Calculated properties

## CaY3Pt8 (space group P3m1)
r2SCAN results
mean Bader basin volume (Ca): 12.5 Å³
mean Bader basin volume (Y): 14.8 Å³
mean Bader basin volume (Pt): 21.0 Å³

## monoclinic Sc2ZnSi2 (scandium zinc silicide) (space group C2/m)
r2SCAN results
mean Bader basin volume (Sc): 11.8 Å³
mean Bader basin volume (Zn): 16.4 Å³
mean Bader basin volume (Si): 22.9 Å³

## trigonal CsKNaAs (cesium potassium sodium arsenide) (space group P-3m1)
r2SCAN+rVV10 results
mean Bader basin volume (Cs): 42.4 Å³
mean Bader basin volume (K): 24.6 Å³
mean Bader basin volume (Na): 13.4 Å³
mean Bader basin volume (As): 60.4 Å³

## tetragonal SrCrRuP2 (strontium chromium ruthenium phosphide) (space group I-4m2)
r2SCAN results
mean Bader basin volume (Sr): 18.6 Å³
mean Bader basin volume (Cr): 11.3 Å³
mean Bader basin volume (Ru): 18.2 Å³
mean Bader basin volume (P): 22.2 Å³

## trigonal ScTa2O6 (scandium tantalum oxide) (space group P321)
r2SCAN results
mean Bader basin volume (Sc): 8.4 Å³
mean Bader basin volume (Ta): 9.7 Å³
mean Bader basin volume (O): 12.7 Å³

## hexagonal intermetallic Hf6In2Al (space group P-62m)
r2SCAN results
mean Bader basin volume (Hf): 19.5 Å³
mean Bader basin volume (In): 27.1 Å³
mean Bader basin volume (Al): 21.8 Å³

## VFeAs2 (space group Pmn21)
r2SCAN results
mean Bader basin volume (V): 10.1 Å³
mean Bader basin volume (Fe): 11.4 Å³
mean Bader basin volume (As): 19.1 Å³

## HfZr3 (space group Pmm2)
r2SCAN results
mean Bader basin volume (Hf): 26.3 Å³
mean Bader basin volume (Zr): 22.2 Å³

## hexagonal intermetallic CsRb14Tl27 (space group P-62m)
r2SCAN results
mean Bader basin volume (Cs): 46.4 Å³
mean Bader basin volume (Rb): 35.3 Å³
mean Bader basin volume (Tl): 42.3 Å³

## monoclinic GaAlS2 (gallium aluminum sulfide) (space group C2/c)
r2SCAN+rVV10 results
mean Bader basin volume (Ga): 24.4 Å³
mean Bader basin volume (Al): 5.1 Å³
mean Bader basin volume (S): 31.8 Å³

## cubic intermetallic HfIr2Zn (space group Fm-3m)
r2SCAN results
mean Bader basin volume (Hf): 11.3 Å³
mean Bader basin volume (Ir): 19.8 Å³
mean Bader basin volume (Zn): 10.6 Å³

## triclinic NiSe4S2Br2 (space group P-1)
r2SCAN+rVV10 results
mean Bader basin volume (Ni): 13.2 Å³
mean Bader basin volume (Se): 24.6 Å³
mean Bader basin volume (S): 25.1 Å³
mean Bader basin volume (Br): 31.2 Å³

## triclinic Ag2CdZn3Ga2S8 (space group P1)
r2SCAN results
mean Bader basin volume (Ag): 21.8 Å³
mean Bader basin volume (Cd): 19.6 Å³
mean Bader basin volume (Zn): 13.3 Å³
mean Bader basin volume (Ga): 12.4 Å³
mean Bader basin volume (S): 26.5 Å³

## trigonal BaAgBiCl6 (barium silver bismuth chloride) (space group P-31c)
r2SCAN+rVV10 results
mean Bader basin volume (Ag): 20.6 Å³
mean Bader basin volume (Ba): 28.0 Å³
mean Bader basin volume (Bi): 20.4 Å³
mean Bader basin volume (Cl): 32.4 Å³

## monoclinic C8H17N3O4S2 (space group P21)
r2SCAN+rVV10 results
mean Bader basin volume (C): 9.9 Å³
mean Bader basin volume (H): 6.1 Å³
mean Bader basin volume (O): 18.0 Å³
mean Bader basin volume (N): 12.6 Å³
mean Bader basin volume (S): 5.4 Å³

## orthorhombic Cr2AlB2 (chromium aluminum boride) (space group Cmmm)
r2SCAN results
mean Bader basin volume (Cr): 10.7 Å³
mean Bader basin volume (Al): 7.1 Å³
mean Bader basin volume (B): 9.2 Å³

## vacancy-ordered double perovskite K2TiCl6 (space group Fm-3m)
r2SCAN+rVV10 results
mean Bader basin volume (K): 21.2 Å³
mean Bader basin volume (Ti): 8.1 Å³
mean Bader basin volume (Cl): 29.4 Å³

## orthorhombic La2CuSe (lanthanum copper selenide) (space group Cmcm)
r2SCAN+rVV10 results
mean Bader basin volume (La): 25.2 Å³
mean Bader basin volume (Cu): 25.7 Å³
mean Bader basin volume (Se): 31.8 Å³

## HgGaCl4 (space group P-1)
r2SCAN+rVV10 results
mean Bader basin volume (Hg): 25.9 Å³
mean Bader basin volume (Ga): 10.7 Å³
mean Bader basin volume (Cl): 30.5 Å³

## TaCo2Ru (space group P4/mmm)
r2SCAN results
mean Bader basin volume (Ta): 12.6 Å³
mean Bader basin volume (Co): 11.9 Å³
mean Bader basin volume (Ru): 16.0 Å³

## CsCu2I2Cl (space group P21/m)
r2SCAN+rVV10 results
mean Bader basin volume (Cs): 38.3 Å³
mean Bader basin volume (Cu): 14.1 Å³
mean Bader basin volume (I): 42.3 Å³
mean Bader basin volume (Cl): 31.5 Å³

## orthorhombic CuMgO2 (copper magnesium oxide) (space group Cmmm)
r2SCAN+U results
mean Bader basin volume (Cu): 11.5 Å³
mean Bader basin volume (Mg): 4.6 Å³
mean Bader basin volume (O): 12.8 Å³

## Na2PbP4O12 (space group P4/nbm)
r2SCAN results
mean Bader basin volume (Na): 8.6 Å³
mean Bader basin volume (Pb): 20.4 Å³
mean Bader basin volume (P): 2.9 Å³
mean Bader basin volume (O): 16.1 Å³

## ScRhPtCu (space group Pmmm)
r2SCAN results
mean Bader basin volume (Sc): 9.3 Å³
mean Bader basin volume (Rh): 17.4 Å³
mean Bader basin volume (Pt): 19.9 Å³
mean Bader basin volume (Cu): 12.1 Å³

## monoclinic SnCl4·3H2O (space group P21/c)
r2SCAN+rVV10 results
mean Bader basin volume (Sn): 11.7 Å³
mean Bader basin volume (O): 17.3 Å³
mean Bader basin volume (H): 1.9 Å³
mean Bader basin volume (Cl): 31.1 Å³

## monoclinic Tl2InCl5 (thallium indium chloride) (space group C2/c)
r2SCAN+rVV10 results
mean Bader basin volume (Tl): 31.3 Å³
mean Bader basin volume (In): 13.7 Å³
mean Bader basin volume (Cl): 29.6 Å³

## CeB2O4Br (space group P-1)
r2SCAN+U results
mean Bader basin volume (Ce): 18.1 Å³
mean Bader basin volume (B): 1.5 Å³
mean Bader basin volume (O): 14.1 Å³
mean Bader basin volume (Br): 33.8 Å³

## monoclinic Na2LiSc3Se6 (sodium lithium scandium selenide) (space group C2/m)
r2SCAN results
mean Bader basin volume (Na): 9.1 Å³
mean Bader basin volume (Li): 4.3 Å³
mean Bader basin volume (Sc): 10.8 Å³
mean Bader basin volume (Se): 35.4 Å³

## SrIrPdIn2 (space group P4/nmm)
r2SCAN results
mean Bader basin volume (Sr): 19.4 Å³
mean Bader basin volume (Ir): 29.9 Å³
mean Bader basin volume (Pd): 23.9 Å³
mean Bader basin volume (In): 20.7 Å³

## TlIrH2Cl8 (space group P-1)
r2SCAN+rVV10 results
mean Bader basin volume (Tl): 19.0 Å³
mean Bader basin volume (Ir): 14.5 Å³
mean Bader basin volume (H): 2.6 Å³
mean Bader basin volume (Cl): 28.9 Å³

## monoclinic Na2TlRhO4 (sodium thallium rhodium oxide) (space group P2/m)
r2SCAN results
mean Bader basin volume (Na): 7.9 Å³
mean Bader basin volume (Tl): 15.9 Å³
mean Bader basin volume (Rh): 12.6 Å³
mean Bader basin volume (O): 13.1 Å³

## triclinic C6H12N2O8S2 (space group P-1)
r2SCAN+rVV10 results
mean Bader basin volume (C): 10.6 Å³
mean Bader basin volume (H): 3.4 Å³
mean Bader basin volume (O): 17.2 Å³
mean Bader basin volume (N): 12.7 Å³
mean Bader basin volume (S): 3.7 Å³